First-principles data

We ran PET-MAD-S 1.6 (machine-learned potential) on 4H-silicon carbide (relaxed from P63mc polymorph 2) and found that its energy relative to the Imm2 phase is -674.7 meV atom⁻¹.